Calculated properties

With r2SCAN+rVV10, we obtain for Na2PdP2 (space group No. 63) a net magnetization of 0.0 μB per atom.
Calculations on delta-gallium sesquioxide with HSEsol yield a net magnetization of 0.0 μB per atom.
Calculations on Nb8MoC9 (space group I4/mmm) with r2SCAN yield a net magnetization of 0.0 μB per atom.
With r2SCAN, we obtain for CaLa3C6 (space group No. 161) a net magnetization of 0.0 μB per atom.
With r2SCAN, we obtain for CsSrBiO3 (space group No. 198) a net magnetization of 0.0 μB per atom.
With r2SCAN+rVV10, we obtain for bismuth orthoborate (space group No. 167) a net magnetization of 0.0 μB per atom.
With r2SCAN, we obtain for FeCo2Ni3Pt3 (space group No. 5) a net magnetization of 1.1 μB per atom.
Calculations on KTe2 (space group Pmma) with r2SCAN+rVV10 yield a net magnetization of 0.0 μB per atom.
Calculations on GaSi2P (space group No. 122) with r2SCAN yield a net magnetization of 0.0 μB per atom.
Calculations on TlIn3S3 (space group No. 58) with r2SCAN yield a net magnetization of 0.0 μB per atom.
With r2SCAN, we obtain for Sr4La4Al6WSiO24 (space group Cmmm) a net magnetization of 0.0 μB per atom.
With r2SCAN, we obtain for Ti2GaC MAX phase (space group No. 194) a net magnetization of 0.0 μB per atom.